We ran PBEsol ΔSCF on r²SCAN+rVV10 geometries on an O atom (bonded to C, and to Zr of the surface) of intact adsorbed tBuCOOH on hydroxylated monoclinic ZrO2(-111), with 4.5 bridging OH per nm² (coverage 0.75 per nm²) (remark: its lab check passed, but had no case like this; at best metastable, as a reacted form is lower) and found that its O 1s binding energy (referenced to the vacuum level of the adsorbate-free surface, calibrated to one measured line) is 537.15 eV and its O 1s chemical shift referenced to the substrate's own O 1s line is 2.32 eV.

When a surface O atom (bonded to 2 Hf, and to Zr of the adsorbate; 0.7 Å below the adsorbate-free surface's top heavy atom) beside the adsorbed product of the step O-H* + O-Zr(NMe2)3* → (O)2Zr(NMe2)2* + HNMe2 (earlier: Zr(NMe2)4 binds at O-H and loses NMe2 as HNMe2) on (-111)-oriented monoclinic HfO2 after surface hydroxylation (2.3 × 10¹⁴ terminal and 2.3 × 10¹⁴ bridging OH groups/cm²) (θ = 0.76 nm⁻²) is calculated with HSE06 ΔSCF on r²SCAN+rVV10 geometries (remark: its lab check passed, but had no case like this; the product may have lower forms), the O 1s binding energy (referenced to the vacuum level of the adsorbate-free surface, calibrated to one measured line) is 534.74 eV and the O 1s chemical shift referenced to the substrate's own O 1s line is -0.45 eV.